According to HSE06 at r²SCAN's lattice, the complex formed by a B substitutional on Si and a B substitutional on Si in 4H-SiC (4H polytype, charge 0, C1 symmetry) has a minimum B-C bond distance at the defect site of 1.594 angstrom and a mean bond length d_B–C over 3 bonds of the defect B whose shortest bond to C is the longer of the two of 1.635 angstrom.